Computed values

compound, case, functional, result
pair of neutral Nb and Cs atoms in vacuum, most stable electronic state found, scalar-relativistic r2SCAN, ΔE from the lowest to the next-lowest electronic configuration found at R = 1.2 Å 0.87 eV; ΔE from the lowest to the next-lowest electronic configuration found at R = 1.3 Å 0.69 eV; ΔE from the lowest to the next-lowest electronic configuration found at R = 1.4 Å 0.48 eV; ΔE from the lowest to the next-lowest electronic configuration found at R = 1.5 Å 1 eV; ΔE from the lowest to the next-lowest electronic configuration found at R = 1.8 Å 0.98 eV; ΔE from the lowest to the next-lowest electronic configuration found at R = 2 Å 0.40 eV
pair of neutral Ar and La atoms in vacuum, most stable electronic state found, scalar-relativistic r2SCAN, ΔE from the lowest to the next-lowest electronic configuration found at R = 0.25 Å 0.66 eV; ΔE from the lowest to the next-lowest electronic configuration found at R = 0.3 Å 0.75 eV; ΔE from the lowest to the next-lowest electronic configuration found at R = 0.35 Å 0.94 eV; ΔE from the lowest to the next-lowest electronic configuration found at R = 0.4 Å 0.81 eV; ΔE from the lowest to the next-lowest electronic configuration found at R = 0.5 Å 0.36 eV; ΔE from the lowest to the next-lowest electronic configuration found at R = 0.6 Å 0.99 eV
pair of neutral Li and Cu atoms in vacuum, most stable electronic state found, scalar-relativistic r2SCAN, ΔE from the lowest to the next-lowest electronic configuration found at R = 0.3 Å 0.16 eV; ΔE from the lowest to the next-lowest electronic configuration found at R = 0.35 Å 0.13 eV; ΔE from the lowest to the next-lowest electronic configuration found at R = 0.4 Å 0.11 eV; ΔE from the lowest to the next-lowest electronic configuration found at R = 0.45 Å 0.08 eV; ΔE from the lowest to the next-lowest electronic configuration found at R = 0.5 Å 0.04 eV; ΔE from the lowest to the next-lowest electronic configuration found at R = 0.6 Å 0.08 eV
pair of neutral Ti and Re atoms in vacuum, most stable electronic state found, scalar-relativistic r2SCAN, ΔE from the lowest to the next-lowest electronic configuration found at R = 0.3 Å 0.78 eV; ΔE from the lowest to the next-lowest electronic configuration found at R = 0.35 Å 0.13 eV; ΔE from the lowest to the next-lowest electronic configuration found at R = 0.4 Å 0.96 eV; ΔE from the lowest to the next-lowest electronic configuration found at R = 0.45 Å 0.48 eV; ΔE from the lowest to the next-lowest electronic configuration found at R = 0.5 Å 0.03 eV; ΔE from the lowest to the next-lowest electronic configuration found at R = 0.6 Å 0.06 eV
pair of neutral Ga and Te atoms in vacuum, most stable electronic state found, scalar-relativistic r2SCAN, ΔE from the lowest to the next-lowest electronic configuration found at R = 0.45 Å 0.21 eV; ΔE from the lowest to the next-lowest electronic configuration found at R = 0.5 Å 0.48 eV; ΔE from the lowest to the next-lowest electronic configuration found at R = 0.6 Å 0.46 eV; ΔE from the lowest to the next-lowest electronic configuration found at R = 0.7 Å 0.72 eV
pair of neutral Be and F atoms in vacuum, most stable electronic state found, scalar-relativistic r2SCAN, ΔE from the lowest to the next-lowest electronic configuration found at R = 0.05 Å 0.62 eV
pair of neutral Mn and Y atoms in vacuum, most stable electronic state found, scalar-relativistic r2SCAN, ΔE from the lowest to the next-lowest electronic configuration found at R = 2 Å 0.39 eV; ΔE from the lowest to the next-lowest electronic configuration found at R = 2.2 Å 0.01 eV
an isolated pair of neutral B and Na atoms, lowest electronic state found, scalar-relativistic r2SCAN, ΔE from the lowest to the next-lowest electronic configuration found at R = 1.6 Å 0.82 eV; ΔE from the lowest to the next-lowest electronic configuration found at R = 1.8 Å 0.24 eV; ΔE from the lowest to the next-lowest electronic configuration found at R = 2 Å 0.15 eV; ΔE from the lowest to the next-lowest electronic configuration found at R = 2.2 Å 0.40 eV